Calculated properties

[r2SCAN+rVV10] pristine RuAl (110) facet, surface Ru atom (bonded to 6 Al and 4 Ru, and to W of the adsorbate; 0.1 Å above the adsorbate-free surface's top heavy atom) beside reacted WF6 (split into F4W (on Al and Ru) and 2 × F (on Al and Ru)), surface coverage 1.00 nm⁻² (remark: other products may be lower): distance from Ru to its nearest bonded Al neighbour = 2.55 Å, longest Ru-Al bond distance = 2.68 Å, shortest Ru–Ru bond length = 2.97 Å, maximum Ru–Ru bond length = 3.02 Å, Ru–W bond length to the adsorbate = 2.28 Å